Simulation summary

HSE gives a Gd_C center in 3C-SiC in F-43m a closest gadolinium–silicon distance, charge state +4 of 2.49 Å, a gadolinium displacement from the lattice site in the +4 charge state of 0.98 Å, a closest gadolinium–silicon distance, charge state +3 of 2.47 Å, a gadolinium displacement from the lattice site in the +3 charge state of 0.99 Å, a closest gadolinium–silicon distance, charge state +2 of 2.48 Å and a gadolinium displacement from the lattice site in the +2 charge state of 0.92 Å.
DD-RSH-CAM gives Gd on Ge's site in zinc-blende GeSi a closest gadolinium–silicon distance, charge state +1 of 2.73 Å, a gadolinium displacement from the lattice site in the +1 charge state of 1.18 Å, a closest gadolinium–silicon distance, charge state 0 of 2.73 Å, a gadolinium displacement from the lattice site in the 0 charge state of 1.14 Å, a closest gadolinium–silicon distance, charge state -1 of 2.74 Å and a gadolinium displacement from the lattice site in the -1 charge state of 1.11 Å.